First-principles data

Compound  System  Method  Remark  Result
adsorbed NiCl on the Ni-terminated δ-phase Ni2Si(100) slab (lattice parameters b < a < c) with a preadsorbed H coverage of 11.5 nm⁻²  A = 1.05 nm²  r2SCAN+rVV10//rev-vdW-DF2  the same calculation in rev-vdW-DF2 missed its lab check on clean surfaces  E_form (ref. Ni(s), HCl(g), H2(g)) -1.15 eV; adsorption energy difference from the bare surface (positive if weaker) 0.30 eV
hydrogen adatom on hydrogen-precovered rhodium (211) (10.1 × 10¹⁴ preadsorbed atoms/cm²)  A = 1.78 nm²  optB88-vdW//rev-vdW-DF2  the same calculation in rev-vdW-DF2 missed its lab check on clean surfaces  reaction energy of formation from gaseous H2 -0.34 eV
hydrogen interstitial (H_i) in amorphous In-Al oxide with In:Al = 2:1  site mean, EF set to the CBM, μ = ½E(H2)  HISS  a learned potential made the glass; not checked against measurements; some of its traps are shallow in r2SCAN, and may ionise in a larger cell  E_f (q = -1) 0.18 eV
CH2OH adsorbed on Ru(0001) precovered with 11.8 F per nm²  1.02 nm² cell  RPBE//rev-vdW-DF2  the same calculation in rev-vdW-DF2 missed its lab check on clean surfaces; the layer rearranges into a higher form than its reference, and a lower one may exist  formation energy referenced to gas-phase CH4, H2O and H2 2.29 eV; adsorption energy difference from the bare surface (positive if weaker) 0.58 eV
AlCl3I adsorbed on Al/Cu-terminated θ-CuAl2(101)  -  optB88-vdW//rev-vdW-DF2  the same calculation in rev-vdW-DF2 missed its lab check; some starts fell apart, so it may be short-lived  ΔEf [Al(s), HCl(g), HI(g), H2(g) reference] -6.01 eV
SiHI2 on Ni/Si-terminated NiSi(111) with 1.7 preadsorbed CH2CHCH2 per nm²  A = 1.16 nm²  optB88-vdW//rev-vdW-DF2  the same calculation in rev-vdW-DF2 missed its lab check on clean surfaces; an adsorbed state may be short-lived  formation energy referenced to gas-phase HI, SiH4 and H2 -2.78 eV; adsorption energy difference from the bare surface (positive if weaker) 0.02 eV
H_i near the amorphous-SiO2/β-Ga2O3(-201) heterointerface  5.2 Å into the β-Ga2O3 from interface 2, bonded to 1 O at charge +1, bonded to 2 Ga at charge -1, Fermi level at the VBM of β-Ga2O3, against H2 molecules  r²SCAN  one site in one model; not checked against measurements  E_f (q = -1) 4.14 eV
H adatom on Cl-precovered, Si-terminated NbSi2(10-12) (5.2 Cl/nm²)  A = 1.53 nm²  RPBE//rev-vdW-DF2  the same calculation in rev-vdW-DF2 missed its lab check on clean surfaces  reaction energy of formation from gaseous H2 -0.12 eV; adsorption energy difference from the bare surface (positive if weaker) 0.20 eV
Pt(111) with adsorbed CNH2  -  rev-vdW-DF2  this method missed its lab check  formation energy referenced to gas-phase CH4, NH3 and H2 0.53 eV
SiF adsorbed on Si-terminated tetragonal WSi2(112) precovered with 4.8 Cl per nm²  1.24 nm² cell  rev-vdW-DF2  this method missed its lab check on clean surfaces  formation energy referenced to gas-phase HF, SiH4 and H2 -1.42 eV
HCOO adsorbed on Ir(211) precovered with 1.6 (MeCp) per nm²  1.82 nm² cell  rev-vdW-DF2  this method missed its lab check on clean surfaces  formation energy referenced to gas-phase H2O, CH4 and H2 0.42 eV
H adatom on I-precovered, Si-terminated TaSi2(10-12) (6.5 I/nm²)  A = 1.53 nm²  r2SCAN+rVV10//rev-vdW-DF2  the same calculation in rev-vdW-DF2 missed its lab check on clean surfaces; the surface itself rearranges; the search may have missed a lower arrangement of the layer  reaction energy of formation from gaseous H2 -0.02 eV; adsorption energy difference from the bare surface (positive if weaker) 0.44 eV